Simulation summary

formula & symmetry & system & functional & remark & result \\
\hline
polar Pca2₁ Hf0.5Zr0.5O2 with cation-site fractions of 12.5% Y and 12.5% Ta & - & stress-free, one quasi-random Hf12Zr12Y4Ta4O64 cell & r2SCAN+rVV10 & not checked against measurements & a-axis lattice parameter 5.261 Å; b lattice parameter 5.058 Å; c 5.084 Å \\
non-crystalline Si3N4 with 4.3 surface NH2 and 4.3 surface NH per square nanometer & - & reaction N-H* + Si2Cl6 → N-Si(SiCl3)Cl2* + HCl, 1.16 nm² cell, gas at 10 Pa & transition-state theory on ωB97M-V//r2SCAN+rVV10 & r2SCAN+rVV10 missed its lab check on sticking probabilities; includes a surface proton's move; its edge-sharing tetrahedra may be unusually reactive; one patch of a glass that a learned potential made; the slab has a lower form & Arrhenius activation energy Ea with the adsorbed state as initial state, T = 250 °C 0.72 eV; log10 of the rate constant from the adsorbed state in s⁻¹ at 250 °C 5.5 \\
alpha-MoSi2 & #139 & point defect Mn_Mo & PBEsol & not checked against measurements & defect relaxation volume -5.0 Å^3; solute local moment 0.0 μB; total magnetization change on defect formation 0.0 μB; dE_f/dε for biaxial strain in the (001) plane, tension positive 83 meV/%; strain coefficient of the formation energy for uniaxial stress along [100], tension positive 31 meV/% \\
InGaZnO4 & #10 & point defect Zn_In, with its cations ordered, on the In site with 6 O neighbours at a mean 2.19 Å, net spin 2 μB at charge +1 and 1 μB at charge 0 & HSE06 & from an extrapolated curve; such barriers missed their lab check, and real ones can be far lower & Marcus barrier for electron capture in charge state +1 2.22 eV; nonradiative hole capture barrier in the Marcus approximation, charge state 0 before capture 0.09 eV \\